DFT results

With r²SCAN, we obtain for tetragonal EuN4PZn2 (I-42m) an E_f of -0.72 eV atom⁻¹.
Calculations on NiAl2S4 (P4122) with r²SCAN yield a CBM effective mass of 5.00 m_e.
With r²SCAN, we obtain for orthorhombic Ag2La3Pd (Cmmm) an unscreened plasma frequency of 4.12 eV, a v_F,rms of 4.48 ×10⁵ m/s, a resistivity–mean free path product (ρλ) of 13.7 ×10⁻¹⁶ Ω m², a lowest plasma frequency ω_p of 3.67 eV, a max. plasma freq. of 4.38 eV and a ρλ product along the best axis of 11.7 ×10⁻¹⁶ Ω m².
With r²SCAN, we obtain for triclinic BiO7Y3 (P-1) a hole effective mass along b* of 2.1 m_e, a valence-band hole effective mass at an angle of 6° to a of 4.2 m_e and a m* of holes at 6° from the c-axis of 10 m_e.
Calculations on cubic MnV2W (F-43m) with r²SCAN yield an absorptive part of the interband relative permittivity at 0.5 eV of 62, an absorptive part of the interband relative permittivity at 0.75 eV of 43, an absorptive part of the interband relative permittivity at 1 eV of 38, an absorptive part of the interband relative permittivity at 1.25 eV of 41, an absorptive part of the interband relative permittivity at 1.5 eV of 35 and an absorptive part of the interband relative permittivity at 2 eV of 40.
Calculations on LiMgRhH6 (P-43m) with r²SCAN yield an E_f of -0.41 eV atom⁻¹.
Calculations on hexagonal Ga3Ge2La3Ni (P-62m) with r²SCAN yield an electric field gradient V_zz at Ge of -15.6 ×10²¹ V/m², a Ge quadrupolar asymmetry parameter η_Q of 0.00, a Ge quadrupolar coupling magnitude of 73.9 MHz and a max. NQR freq. (Ge) of 12.3 MHz.
With r2SCAN+rVV10, we obtain for Ca2FeRuB2 (P-4m2) a width of the hyperbolic region of 0.00 eV and a mean ε2 over 800–2500 nm (interband only, no Drude term) of 27.
Calculations on rhombohedral CaCuNiZn (R3m) with r²SCAN yield an electric field gradient V_zz at Zn of 7.91 ×10²¹ V/m², a Zn quadrupolar asymmetry parameter η_Q of 0.00, a Zn quadrupolar coupling magnitude of 23.3 MHz and a max. NQR freq. (Zn) of 7.00 MHz.
Calculations on Na3Ba2PaSe6 (C2/m) with r2SCAN+rVV10 yield an E_f of -1.79 eV atom⁻¹.
Calculations on MnSb2S4 (C2/m) with r2SCAN+rVV10 yield an electron density-of-states effective mass of 0.46 m_e, an electron effective density of states (Nc) at 300 K of 7.8e+18 cm^-3, an energy difference from the first conduction band to the next with the same spin of 0.90 eV, an effective hole mass of 1.0 m_e, a hole density-of-states effective mass of 2.3 m_e and an effective density of states in the valence band at 300 K of 9e+19 cm^-3.
Calculations on monoclinic CrMn5O12 (C2/m) with r2SCAN+U+rVV10 shifted to the HSE06 gap yield an index of refraction at 589 nm for light polarized perpendicular to the ab-plane of 2.27, a RI at 589 nm (along b) of 2.86 and a refractive index along the a axis at 589 nm of 2.86.